Simulation summary

Compound & Symmetry & System & Theory & Result \\
\hline
Cs3Bi & Fm-3m & - & HSE06 hybrid DFT & theoretical smallest direct gap 1.432 eV \\
SrZrO3 & Pnma & -3% uniaxial strain along [010] & rigid-ion Morse (force field) & energy relative to the unstrained cell 12.03 meV/atom; uniaxial stress, positive in tension -9.461 GPa \\
ordered LiTa$_{0.5}$Nb$_{0.5}$O$_{3}$ & C2, No. 5 & - & DFT (PBEsol) & theoretical band gap 3.8 eV \\
BiInAu$_{2}$Co & P3m1, No. 156 & - & WC & net magnetic moment 0.3 μB per atom \\
ZrPtSi & F-43m & - & PET-OMat-S (machine-learned potential) & formation energy -1.0 eV per atom \\
Co2P & Fm-3m & +0.75% biaxial strain in the (001) plane & PET-OMat-S (machine-learned potential) & energy relative to the unstrained cell 1.957 meV/atom; mean in-plane stress, positive in tension 3.652 GPa \\
MoVSn2Se8 & Pm & - & rev-vdW-DF2 & lattice constant a 8.827 Å; lattice constant b 3.544 Å; lattice constant c 8.938 Å; density 6.038 g/cm³; mean distance to the nearest neighbour 2.593 Å; β of the conventional cell 91.84 ° \\
gamma-TiH & P42/mmc & -1.2% biaxial strain in the (001) plane & TPSS & mean Fermi velocity 2.629 10⁵ m/s \\